Calculated properties

At the DFT (r2SCAN) level, vacancy-assisted Na migration in niobium metal (Nb) [Im$\bar{3}$m] (on the Nb sublattice, in a pair with one Nb vacancy) shows a Bader charge of Na (at the transition state) of 0.70 e, a magnetic moment of Na (at the transition state) of 0 μB, a relaxation volume (at the transition state) of -3.7 Å³ and a shortest Na-Nb distance (at the transition state) of 2.91 Å.

According to DFT (r2SCAN), a Na$_{i}$ center in nickel disilicide (NiSi$_{2}$) [Fm$\bar{3}$m] has a Bader charge of Na of 0.74 e, a magnetic moment of Na of 0 μB, a relaxation volume of 17.3 Å³, a shortest Na-Si distance of 2.48 Å and a shortest Na-Ni distance of 2.72 Å.